First-principles data

| Crystal | Space group | Case | Functional | Calculated band gap [eV] | lab value |
|---|---|---|---|---|---|
| Hf2VS3Se3 | R3 | - | r²SCAN+rVV10+SOC | 0.0 | - |
| orthorhombic Hf₂Pb₂CGe₃ | Pmm2 | - | TASK | 0.0 | - |
| monoclinic Hf₂TiS₆ | C2/m | - | HSE06+D3(BJ) | 1.3 | - |
| alpha-V₂O₅ | Pmmn | - | DFT-HSE06 | 3.4 | band gap 2.3 eV |
| orthorhombic ordered Ge₀.₇₅Si₀.₂₅ | Pmma | -3% biaxial strain in the (010) plane | vdW-DF3-opt2 | 0.0 | - |
| BaCu2GeS3Se | P1 | +2% biaxial strain in the (100) plane | rMGGAC | 1.1 | - |
| orthorhombic FeCoB₂ | Imm2 | - | HISS | 0.0 | - |
| trigonal Y₂ZrN₃ | P3̄m1 | at 8 GPa | HSE12s | 0.0 | - |
| tetragonal HfZrMo₂Ge₂ | I4mm | - | DFT-HSE06 | 0.0 | - |
| cubic MgPd₂Cu | Fm3̄m | - | DFT-HSE06 | 0.0 | - |
| YCuSn | P4/nmm | - | DFT-HSE06 | 0.0 | - |
| trigonal HfTi₄S₄Se₆ | P3m1 | -1.2% uniaxial strain along [1-100] | HSE06+D3(BJ) | 0.0 | - |
| TiTeSe2S2 | P-1 | +2.4% biaxial strain in the (100) plane | DFT (LDA) | 0.1 | - |
| trigonal ZrSnPtS₆ | P3m1 | +1.5% shear strain between [11-20] and [1-100] | HSE06+D3(BJ) | 1.0 | - |
| trigonal MgCO₃ | P321 | +2% uniaxial strain along [0001] | DFT-HSE06 | 6.9 | - |
| trigonal In₂GaN₂As | P3m1 | +3% shear strain between [1-100] and [11-20] | DFT-r2SCAN | 0.0 | - |